crystal; symmetry; system; theory; result; experiment
Ba2Cu2Cd2Te5; P1; at 0.5 GPa; r2SCAN; theoretical smallest direct gap 1.279 eV; -
C16H30Si2; P-1; under 0.5 GPa pressure; HSE06+D3(BJ); "theoretical smallest direct gap 4.979 eV; harmonic mean of the directional hole effective masses 2.861 m_0"; -
hafnium oxide; Pbcn; -; HSE06; theoretical smallest direct gap 6.439 eV; HfO2 (phase not stated): smallest direct gap 5.9 eV
Ba9Ge4O; I4/m; +0.5% strain applied along the [001] axis; HSE06; "theoretical smallest direct gap 0.528 eV; strain energy 0.110 meV/atom; stress along the uniaxial loading direction (positive for tension) 0.236 GPa"; -